Crystal & Case & Method & Remark & Result \\
\hline
amorphous oxide with a metal composition of In:Ga:Zn = 2:1:3 & Zn atom (neighbours O at 1.93, 2.02 and 2.05 Å; H at 1.59 Å; nearest metal In at 2.82 Å; 1.59 Å from the defect) at an O vacancy holding two H (charge 0; as two H on metals; the missing O was bonded to 1 Ga and 3 Zn; nearest metals Zn at 1.9 Å, Zn at 2.0 Å, Zn at 2.5 Å, Ga at 3.2 Å and Zn at 3.3 Å) & LAK ΔSCF on r2SCAN geometries & not checked against measurements; a learned potential made the glass & Zn 2p core-level binding energy shift relative to the Zn average in the defect-free film -0.09 eV \\
rearranged form of amorphous Si3N4 with NH2 and NH & one impact of a neutral 5 eV O atom, incident along the normal, aimed at a point 0.1 Å from the highest Si atom, on a line that passes 0.60 Å from H 0.7 Å above the top and 0.66 Å from N at the top, slab at 0 K & r2SCAN molecular dynamics & not checked against measurements; a longer run might end differently; one trajectory, not a mean; a learned potential made the glass & relaxed depth of the remaining O relative to the host's highest atom, positive below 0.4 Å; number of the slab's bonds left broken between the atoms that remain, after relaxing 2; number of bonds formed in the slab between the remaining atoms after relaxation 0.00 \\